Computed values

clean diamond (001) 2x1, neutral N atom on C's site, surface cell area 1.01 nm² / RPBE//r²SCAN+rVV10 (remark: r2SCAN+rVV10 missed its lab check; a carrier lies partly on the slab's underside; includes a rearrangement of the surface; its electronic state is in doubt; the reference's carrier lies at the surface, so it depends on that one's depth) / layer-9-to-top-layer segregation energy, negative values favour segregation -3.48 eV / energy change on moving the atom from the ninth to the second layer -1.17 eV / E(layer 3, between dimer rows) − E(layer 9) -0.52 eV / E(layer 4, between dimer rows) − E(layer 9) -0.53 eV / ΔE_seg (L9 → L4, sub-dimer-row site), <0 favourable -1.01 eV / ΔE(9→6), negative when favorable -0.35 eV
2×1 reconstruction of the clean Ge(001) surface, neutral Pb atom on Ge's site, surface cell area 1.28 nm² / rev-vdW-DF2//r²SCAN+rVV10 (remark: r2SCAN+rVV10 missed its lab check) / layer-9-to-top-layer segregation energy, negative values favour segregation -1.17 eV / energy change on moving the atom from the ninth to the second layer -0.51 eV / E(layer 3, between dimer rows) − E(layer 9) -0.30 eV / E(layer 4, between dimer rows) − E(layer 9) -0.18 eV / ΔE(9→6), negative when favorable -0.06 eV
(001)-oriented silicon strained −3.0% in plane, with its 2×1 surface capped by hydrogen, neutral Al atom on Si's site, 2.22 nm² surface cell / RPBE//r²SCAN+rVV10 (remark: r2SCAN+rVV10 missed its lab check) / segregation energy from the ninth atomic layer to the top atomic layer (negative if favourable) -0.24 eV / E_seg(9→2), negative if favourable -0.04 eV / ΔE_seg, 9th-to-3rd-layer inter-row site, negative = favorable -0.25 eV / segregation energy, ninth to third atomic layer beneath a dimer row, negative values favorable 0.13 eV / ΔE_seg, 9th-to-4th-layer inter-row site, negative = favorable -0.15 eV / segregation energy L9 → L4 (under a dimer row), negative if segregation is favoured 0.17 eV